Calculated properties

gas-phase reaction MoOCl4 + SiCl(OSiH3)3 → Mo(OSi(OSiH3)3)Cl5, second reactant: a molecular model of a chloride; surface modeled: silica | ωB97X-D3(BJ) | 298 K reaction entropy at 1 bar: -208.8 J/(mol K) | zero-point energy difference (products minus reactants): 5.6 kJ/mol
the reaction CO2* → CO* + O* on Si-terminated NbSi2(10-12) | RPBE//rev-vdW-DF2 | transition-state energy relative to the gas-phase reactant: 0.55 eV
W + Re system (two neutral atoms in free space), lowest-lying electronic state obtained | scalar-relativistic r²SCAN | HOMO eigenvalue at an interatomic distance of 1.6 Å: -3.87 eV | HOMO eigenvalue at an interatomic distance of 1.8 Å: -4.12 eV | HOMO eigenvalue at an interatomic distance of 2 Å: -4.14 eV
zincblende BN, beryllium atom occupying a boron lattice site, q = -1, n_def = 1 × 10²⁰ cm⁻³, no scattering by free carriers | PBEsol (partly with r²SCAN force constants) + T-matrix and Boltzmann transport (remark: the same calculation in r2SCAN missed its lab check on dopants that give free carriers; the defect's scattering is probably a little low) | κph at 300 K for a 20 nm phonon-boundary scattering length: 66.2 W/mK | κph at 300 K for a 100 nm phonon-boundary scattering length: 200 W/mK | κph at 300 K for a 1000 nm phonon-boundary scattering length: 477 W/mK
free-standing ZrO2 slab (parent phase: polar orthorhombic Pca21, orientation: (011), cation layers: 8), c is the polar axis, NH on O sites at 1 per 38 Å² on each surface, faces assigned from the as-cleaved polarization | r²SCAN+rVV10 (remark: not checked against measurements; the film left that phase as it relaxed, and what it became depends on the search) | ⟨d_bond⟩ in cation layer 1 from the P+ face: 2.128 Å | ⟨d_bond⟩ in cation layer 2 from the P+ face: 2.152 Å | ⟨d_bond⟩ in cation layer 3 from the P+ face: 2.126 Å | ⟨d_bond⟩ in cation layer 4 from the P+ face: 2.132 Å | ⟨d_bond⟩ in cation layer 5 from the P+ face: 2.132 Å | ⟨d_bond⟩ in cation layer 6 from the P+ face: 2.126 Å
SiH2N(CH3)2* → N(CH3)2* + SiH2* on Si-terminated TaSi2(10-12) | optB88-vdW//rev-vdW-DF2 (remark: the same calculation in rev-vdW-DF2 missed its lab check; the barrier may be too low, as DFT didn't follow the whole path) | ETS − EIS, with the adsorbed reactant as initial state: 0.61 eV
monoclinic (P21/c) Hf0.5Zr0.5O2 with Ga on 6.25% of the cation sites and Ta on 6.25% of the cation sites, stress-free, one quasi-random Hf14Zr14Ga2Ta2O64 cell | HSE06 (remark: not checked against measurements) | smallest pseudocubic lattice constant: 5.114 Å | intermediate pseudocubic lattice parameter: 5.143 Å | longest pseudocubic lattice parameter: 5.315 Å
elementary step CH2CN* → CHCN* + H* at the N/Ti-terminated (100) surface of TiN | harmonic transition-state theory on RPBE//rev-vdW-DF2 | log10 of the forward rate constant in s⁻¹ at 200 °C: -6.2 | log10 of the forward rate constant in s⁻¹ at 300 °C: -2.9 | log10 of the forward rate constant in s⁻¹ at 400 °C: -0.6 | log10 of the reverse rate coefficient in s⁻¹ per surface site at 300 °C, for unit coverages of the reacting species: 7.1
the gas-phase dissociation FeS2 → FeS + S | CCSD(T)//ωB97X-D3(BJ) (remark: not checked against measurements; a ground state's spin is unsure) | BDE(0 K): 2.76 eV
amorphous InGaZnO_x (In/Ga/Zn molar ratio 1/1/4), Ga atom (neighbours O at 1.88, 1.91, 1.92 and 2.04 Å; H at 1.74 Å; nearest metal Zn at 2.90 Å; 1.74 Å from the defect) at an O vacancy holding one H (charge +1; as H on metal; the missing O was bonded to 1 In, 1 Ga and 2 Zn; nearest metals Ga at 1.9 Å, Zn at 2.0 Å, In at 2.5 Å, Zn at 2.6 Å and Zn at 3.3 Å) | r²SCAN (remark: not checked against measurements; a learned potential made the glass; without the cell's charged background, about 0.2 eV higher per unit of positive charge; with the core hole its sign may differ) | Ga 1s XPS binding energy shift (initial-state approximation) referenced to the mean of all Ga sites in the defect-free film: 0.51 eV | Ga 1s binding energy shift in the initial-state approximation, relative to the same atom without the defect: 0.65 eV
Pca21-phase ZrO2 doped with 12.5% La and 6.25% Ce (cation-site basis) and containing 3.12% compensating O vacancies (O-site basis), cell and ions relaxed to zero stress, single Zr26La4Ce2O62 SQS cell | r²SCAN+rVV10 (remark: not checked against measurements; the polar phase is strongly distorted) | calculated VBM–CBM gap (counting any defect levels): 2.02 eV
V_O + F near the interface of a-Al2O3 on a-InGaZnO4, 0.2 Å into the a-InGaZnO4 from interface 1 | HSE06 (remark: one site in one model; shallow levels aren't counted) | stable charge state across the a-InGaZnO4 band gap: 1 e
3-layer stack of GaSe in AbbA BccB CbbC stacking, stacking written from the bottom layer up, anion sites capitalized | LDA (remark: not checked against measurements) | distance between neighboring atomic planes at the interface of layers 1 and 2 from the bottom: 3.096 Å | distance between neighboring atomic planes at the interface of layers 2 and 3 from the bottom: 3.144 Å
α-cristobalite SiO2(101) surface with 4.9 single silanol groups per nm², C atom (in C4H11O3Si; bonded to 2 H, O and C; one of 2 alike) of the adsorbed product of the step O-Si(OEt)3* + H2O → O-Si(OH)(OEt)2* + EtOH (earlier: Si(OEt)4 binds at O-H and loses OEt as EtOH), adsorbed at a surface density of 0.61 × 10¹⁴ per cm² | r²SCAN on r²SCAN+rVV10 geometries (remark: the product may have lower forms) | ground-state QTAIM charge of C: 0.53 e | final-state Bader charge of C, including the core-hole charge: -0.54 e | adsorbate Bader electron gain in the core-hole state (overstates charge transfer): 0.06 | full span of initial-state C 1s XPS shifts within the set of like atoms (highest − lowest): 0.13 eV
Σ5 (430)/(100)[001] asymmetric tilt grain boundary in fluorite NiSi2 | r²SCAN (remark: not checked against measurements) | separation work: 1.91 J m-2
oxygen vacancy in amorphous In–Ga–Zn–O (In:Ga:Zn = 1:2:1), mean value over samples | DD-PBE0 (remark: a learned potential made the glass; not checked against measurements) | effective long-range hopping barrier with the deepest site as energy zero, charge +2: 1.59 eV